r²SCAN gives interstitial hydrogen ($\mathrm{H_{i}}$) in orthorhombic TiSi$_2$ [#70] (in equilibrium with H$_2$ at 1 bar, compound phases excluded) (remark: not checked against measurements) a log₁₀ c$_{eq}$ (dissolved H atoms per host atom, T = 100 °C) of -10.9, a log₁₀ c$_{eq}$ (dissolved H atoms per host atom, T = 400 °C) of -7.5 and a log₁₀ c$_{eq}$ (dissolved H atoms per host atom, T = 800 °C) of -5.9.
PBEsol on rescaled r2SCAN geometries gives interstitial hydrogen ($\mathrm{H_{i}}$) in cubic Ni$_3$Si [#221] (in equilibrium with H$_2$ at 1 bar, compound phases excluded) (remark: not checked against measurements; beyond the dilute limit, so only a formal value) a log₁₀ c$_{eq}$ (dissolved H atoms per host atom, T = 100 °C) of 0.2 and a log₁₀ c$_{eq}$ (dissolved H atoms per host atom, T = 400 °C) of -1.7.
r²SCAN predicts that interstitial hydrogen ($\mathrm{H_{i}}$) in tetragonal TiAl [#123] (in equilibrium with H$_2$ at 1 bar, compound phases excluded) (remark: not checked against measurements; run without spin, though r2SCAN would give the crystal moments; beyond the dilute limit, so only a formal value) has a log₁₀ c$_{eq}$ (dissolved H atoms per host atom, T = 100 °C) of -1.9.
r2SCAN+rVV10 on rescaled r2SCAN geometries predicts that interstitial hydrogen ($\mathrm{H_{i}}$) in cubic RhAl [#221] (in equilibrium with H$_2$ at 1 bar, compound phases excluded) (remark: not checked against measurements) has a log₁₀ c$_{eq}$ (dissolved H atoms per host atom, T = 100 °C) of -21.8, a log₁₀ c$_{eq}$ (dissolved H atoms per host atom, T = 400 °C) of -13.3 and a log₁₀ c$_{eq}$ (dissolved H atoms per host atom, T = 800 °C) of -9.4.
r2SCAN+rVV10 on rescaled r2SCAN geometries predicts that interstitial hydrogen ($\mathrm{H_{i}}$) in tetragonal CuAl$_2$ [#140] (in equilibrium with H$_2$ at 1 bar, compound phases excluded) (remark: not checked against measurements) has a log₁₀ c$_{eq}$ (dissolved H atoms per host atom, T = 100 °C) of -8.7, a log₁₀ c$_{eq}$ (dissolved H atoms per host atom, T = 400 °C) of -6.2 and a log₁₀ c$_{eq}$ (dissolved H atoms per host atom, T = 800 °C) of -5.0.
RPBE on rescaled r2SCAN geometries predicts that the H–vacancy complex in cubic Au [#225] (vacancies in thermal equilibrium, H$_2$ partial pressure of 1 bar, neglecting compound formation) (remark: not checked against measurements) has a log₁₀ c$_{eq}$ (dissolved H atoms per host atom, T = 100 °C) of -15.5, a log₁₀ c$_{eq}$ (dissolved H atoms per host atom, T = 400 °C) of -9.7 and a log₁₀ c$_{eq}$ (dissolved H atoms per host atom, T = 800 °C) of -6.9.
r2SCAN+rVV10 on rescaled r2SCAN geometries predicts that interstitial hydrogen ($\mathrm{H_{i}}$) in cubic HfC [#225] (in equilibrium with H$_2$ at 1 bar, compound phases excluded) (remark: not checked against measurements) has a log₁₀ c$_{eq}$ (dissolved H atoms per host atom, T = 100 °C) of -15.0, a log₁₀ c$_{eq}$ (dissolved H atoms per host atom, T = 400 °C) of -9.7 and a log₁₀ c$_{eq}$ (dissolved H atoms per host atom, T = 800 °C) of -7.3.
r²SCAN gives interstitial H in RuO2 [P42/mnm] (under 1 bar of H2, if no compound forms) (remark: not checked against measurements; run without spin, though r2SCAN would give the crystal moments; beyond the dilute limit, so only a formal value) a log₁₀ c$_{eq}$ (dissolved H atoms per host atom, T = 100 °C) of -1.7.
r²SCAN gives interstitial H in Re [P63/mmc] (under 1 bar of H2, if no compound forms) a log₁₀ c$_{eq}$ (dissolved H atoms per host atom, T = 100 °C) of -4.7, a log₁₀ c$_{eq}$ (dissolved H atoms per host atom, T = 400 °C) of -4.1 and a log₁₀ c$_{eq}$ (dissolved H atoms per host atom, T = 800 °C) of -3.8.
RPBE on rescaled r2SCAN geometries predicts that interstitial hydrogen ($\mathrm{H_{i}}$) in cubic Al$_3$Sc [#221] (in equilibrium with H$_2$ at 1 bar, compound phases excluded) (remark: not checked against measurements) has a log₁₀ c$_{eq}$ (dissolved H atoms per host atom, T = 100 °C) of -13.8, a log₁₀ c$_{eq}$ (dissolved H atoms per host atom, T = 400 °C) of -8.9 and a log₁₀ c$_{eq}$ (dissolved H atoms per host atom, T = 800 °C) of -6.6.
RPBE on rescaled r2SCAN geometries predicts that interstitial hydrogen ($\mathrm{H_{i}}$) in hexagonal V$_2$AlC [#194] (in equilibrium with H$_2$ at 1 bar, compound phases excluded) (remark: not checked against measurements) has a log₁₀ c$_{eq}$ (dissolved H atoms per host atom, T = 100 °C) of -9.5, a log₁₀ c$_{eq}$ (dissolved H atoms per host atom, T = 400 °C) of -6.9 and a log₁₀ c$_{eq}$ (dissolved H atoms per host atom, T = 800 °C) of -5.6.
r2SCAN+rVV10 on rescaled r2SCAN geometries gives interstitial hydrogen ($\mathrm{H_{i}}$) in orthorhombic Mo$_2$C [#60] (in equilibrium with H$_2$ at 1 bar, compound phases excluded) (remark: not checked against measurements) a log₁₀ c$_{eq}$ (dissolved H atoms per host atom, T = 100 °C) of -5.4, a log₁₀ c$_{eq}$ (dissolved H atoms per host atom, T = 400 °C) of -4.6 and a log₁₀ c$_{eq}$ (dissolved H atoms per host atom, T = 800 °C) of -4.2.
r2SCAN+rVV10 on rescaled r2SCAN geometries predicts that interstitial H in Ti2AlC [P63/mmc] (under 1 bar of H2, if no compound forms) (remark: not checked against measurements) has a log₁₀ c$_{eq}$ (dissolved H atoms per host atom, T = 800 °C) of -2.2.
r²SCAN predicts that interstitial H in MoC [P-6m2] (under 1 bar of H2, if no compound forms) (remark: not checked against measurements) has a log₁₀ c$_{eq}$ (dissolved H atoms per host atom, T = 100 °C) of -12.5, a log₁₀ c$_{eq}$ (dissolved H atoms per host atom, T = 400 °C) of -8.6 and a log₁₀ c$_{eq}$ (dissolved H atoms per host atom, T = 800 °C) of -6.8.
PBEsol on rescaled r2SCAN geometries predicts that interstitial hydrogen ($\mathrm{H_{i}}$) in hexagonal MoP [#187] (in equilibrium with H$_2$ at 1 bar, compound phases excluded) (remark: not checked against measurements) has a log₁₀ c$_{eq}$ (dissolved H atoms per host atom, T = 100 °C) of -9.3, a log₁₀ c$_{eq}$ (dissolved H atoms per host atom, T = 400 °C) of -6.9 and a log₁₀ c$_{eq}$ (dissolved H atoms per host atom, T = 800 °C) of -5.7.
PBEsol on rescaled r2SCAN geometries predicts that interstitial hydrogen ($\mathrm{H_{i}}$) in hexagonal Zr [#194] (in equilibrium with H$_2$ at 1 bar, compound phases excluded) (remark: beyond the dilute limit, so only a formal value) has a log₁₀ c$_{eq}$ (dissolved H atoms per host atom, T = 100 °C) of 4.7, a log₁₀ c$_{eq}$ (dissolved H atoms per host atom, T = 400 °C) of 1.2 and a log₁₀ c$_{eq}$ (dissolved H atoms per host atom, T = 800 °C) of -0.3.
r²SCAN predicts that interstitial hydrogen ($\mathrm{H_{i}}$) in cubic V [#229] (in equilibrium with H$_2$ at 1 bar, compound phases excluded) (remark: run without spin, though r2SCAN would give the crystal moments; beyond the dilute limit, so only a formal value) has a log₁₀ c$_{eq}$ (dissolved H atoms per host atom, T = 100 °C) of 2.6, a log₁₀ c$_{eq}$ (dissolved H atoms per host atom, T = 400 °C) of 0.2 and a log₁₀ c$_{eq}$ (dissolved H atoms per host atom, T = 800 °C) of -1.0.
RPBE on rescaled r2SCAN geometries predicts that interstitial H in Rh [Fm-3m] (under 1 bar of H2, if no compound forms) has a log₁₀ c$_{eq}$ (dissolved H atoms per host atom, T = 100 °C) of -7.3, a log₁₀ c$_{eq}$ (dissolved H atoms per host atom, T = 400 °C) of -5.4 and a log₁₀ c$_{eq}$ (dissolved H atoms per host atom, T = 800 °C) of -4.5.
r2SCAN+rVV10 on rescaled r2SCAN geometries predicts that interstitial hydrogen ($\mathrm{H_{i}}$) in cubic Ni$_3$Al [#221] (in equilibrium with H$_2$ at 1 bar, compound phases excluded) (remark: not checked against measurements; run without spin, though r2SCAN would give the crystal moments; beyond the dilute limit, so only a formal value) has a log₁₀ c$_{eq}$ (dissolved H atoms per host atom, T = 100 °C) of 3.1, a log₁₀ c$_{eq}$ (dissolved H atoms per host atom, T = 400 °C) of 0.0 and a log₁₀ c$_{eq}$ (dissolved H atoms per host atom, T = 800 °C) of -1.5.